First-principles data

In3Al2GaSb6 (space group P31m) was studied in PBEsol0 (remark: doubtful: it includes the strain energy of another functional's geometry), where its ΔH_mix relative to InGaSb2 (P3m1) and InAlSb2 (P3m1) equals 0.028 meV/atom.